r²SCAN+rVV10 gives an unsupported (111) nanosheet comprising 5 cationic layers of orthorhombic Pca21-HfO2 (polar c axis, 1×2 supercell, 3 OH⁻ adsorbed on the positive surface and as many H⁺ on the negative surface per 90 Å² cell) (remark: not checked against measurements; includes the effect of the field from its faces' net charge) an excess stress per surface in the direction of the 7.11 Å cell edge (positive values tensile) of 5.55 N/m, a surface excess stress per side of the slab, at right angles to the 7.11 Å cell axis (negative if compressive) of 3.19 N/m and an absolute in-plane excess shear stress per surface parallel to the 7.11 Å cell edge of 0.41 N/m.